DFT-PBEsol run on BeZn₂STe₂ (P6₃mc, #186) finished: directionally averaged hole effective mass (harmonic mean) = 0.277 m₀, Voigt–Reuss–Hill shear modulus = 29.84 GPa, modulus of elasticity (Hill average) = 76.76 GPa, C11 = 99.84 GPa, C12 = 38.81 GPa
DFT-r2SCAN run on Co₂PtNi₂Al₅ intermetallic (P4mm, #99), neutral vacancy on the Al sublattice (next to 4 Co and 4 Ni), 40-atom cell finished: density of states N(E) averaged over approximately EF ± 0.4 eV = 0.415 states/eV per atom
DFT-r2SCAN run on Na2InBiI6 (R3), As substituting for Bi, 1 in 4 finished: unit-cell parameter a = 8.021 Å, c-axis lattice parameter = 22.24 Å, average distance from the dopant site to its 6 nearest neighbors = 2.915 Å, per-atom volume change ΔV/V0 = -1.777 %
DFT-HSE06 run on 1T-platinum(IV) sulfide, Cd atom occupying a Pt lattice site, 1 in 9 finished: calculated widest DOS gap near the Fermi level EF = 0.630 eV, calculated energy gap between occupied and unoccupied states = 0.000 eV; vs experiment: undoped PtS2 (P-3m1): band gap 0.95 eV (layer-type structure)
SevenNet-0 (machine-learned potential) run on copper germanium telluride (Cu₂GeTe₃) (Cm, #8), Pt atom occupying a Cu lattice site, 1 in 10 finished: substitutional energy = -0.40 eV
DFT-r2SCAN run on LaPdAuAg intermetallic (R3m, #160), (112̄0) face, 9.2 Å film finished: surface energy σ = 1.04 J m⁻²
DSH run on Tl₂CdGeSe₄ (I4̄2m, #121), neutral Ge on the Se site, 32-atom cell (remark: doubtful) finished: calculated widest DOS gap near the Fermi level EF = 0.593 eV, calculated energy gap between occupied and unoccupied states = 0.593 eV; vs experiment: undoped Tl2CdGeSe4 (tetragonal, I-42m): band gap 1.71 eV
DFT-PBEsol run on Sr₂Cu intermetallic (I4/mcm, #140) finished: density of states N(E) averaged over approximately EF ± 0.2 eV = 0.840 states/eV per atom, Voigt–Reuss–Hill shear modulus = 11.01 GPa, modulus of elasticity (Hill average) = 28.44 GPa, C11 = 43.62 GPa, C12 = 12.25 GPa, C13 = 13.77 GPa
DFT-r2SCAN run on Fe₃AlSi₂ (iron aluminum silicide) (P4/mmm, #123), (110) face, 5.8 Å film (remark: doubtful) finished: workfunction = 4.75 eV
GFN1-xTB (tight binding) run on CSi₇ (P4̄m2, #115), P atom occupying a Si lattice site (site 2 of 4), 1 in 28 finished: density of states N(E) averaged over approximately EF ± 0.4 eV = 0.126 states/eV per atom
DFT-PBEsol run on SnSi₆CGe₆ (P1, #1), neutral vacancy on the Si sublattice (site 3 of 6), 28-atom cell, from the pure elements (remark: doubtful: it relaxed to a cell whose proportions differ from the given one's by over 8%) finished: defect formation enthalpy ΔHf = 1.45 eV
BLYP run on Ti₄AuZn intermetallic (P4/mmm, #123) finished: density of states N(E) averaged over approximately EF ± 0.2 eV = 0.736 states/eV per atom